Simulation summary

compound, system, theory, remark, result
interstitial O in a stack of monoclinic HfO2(010) between TiN(001) electrodes with 7.5 extra O per nm², "9.9 Å from the electrode's outer plane at interface 2, in the monoclinic HfO2, 9.4×10¹³ per cm²", LAK, one site in one model, defect charge state with EF aligned to the electrode Fermi level -2 e; number of electrons transferred from the defect to the electrode (Bader) -0.70; Q_Bader(O) -1.35 e
an O vacancy in a stack of monoclinic ZrO2(010) between TiN(001) electrodes with 5.5 more O per nm², "4.6 Å from the electrode's outer plane at interface 1, in the monoclinic ZrO2, at a site bonded to 3 Zr, 9.2×10¹³ per cm²", r2SCAN, one site in one model, defect charge state with EF aligned to the electrode Fermi level 2 e; number of electrons transferred from the defect to the electrode (Bader) 0.89; d_min(Zr–Zr) across the vacancy 3.59 Å